Computed values

At the r²SCAN+rVV10 level, the monoclinic NiAl5 (001) surface (P2/m) (film 6.5 angstroms in thickness) (remark: doubtful: it includes the strain energy of another functional's geometry) shows a γ_surf of 1.12 J/m². At the rev-vdW-DF2 level, As3P (R-3m) shows a compression modulus of 50 GPa. In the lab, bulk PtAs2 (Pa-3) shows a band gap of 0.5 eV (ceramic, thermal gap, approximate, resistivity vs temperature). At the DFT (PBE) level, the trigonal PtAs2 (11-20) surface (P-3m1) (film 5.4 angstroms in thickness) shows a theoretical band gap E_g of 0.00 eV. According to PBE0@PBE, a (11-20)-oriented film of ordered In0.5Ga0.5N (approximately 8 Å thick, indexed in the ordered unit cell, with Sb on the outermost In sites) has a theoretical band gap E_g of 2.95 eV.